Computed values

According to DFT-r2SCAN, Pd6Tl2B (Fm-3m) has an energy of formation of -0.3 eV per atom.

According to DFT-HSE06, Cl4 Cu1 Ga1 (No. 112) has an energy of formation of -1.1 eV per atom.

At the DFT-PBE level, Be1 Cs1 F3 (No. 62) shows an energy of formation of -3.1 eV per atom.

At the DFT-r2SCAN level, Gd1 Ni1 P1 (No. 187) shows an energy of formation of -1.3 eV per atom.

According to DFT-r2SCAN, Al4 Pt13 Y6 (No. 229) has an energy of formation of -1.3 eV per atom.

According to HSEsol, Rb2CuInCl6 (Fm-3m) has an energy of formation of -1.5 eV per atom.

According to DFT-PBE, Hf1 O8 P2 Sn1 (No. 5) (treated as non-magnetic) has an energy of formation of -2.4 eV per atom.

According to DFT-r2SCAN, Mn1 O4 Sb1 (No. 109) has an energy of formation of -1.8 eV per atom.